Calculated properties

BiIn2SbTe6 (R3m, no. 160) was studied in revTPSS (remark: doubtful: it includes the strain energy of another functional's geometry), where its heat of formation equals -0.21 eV per atom.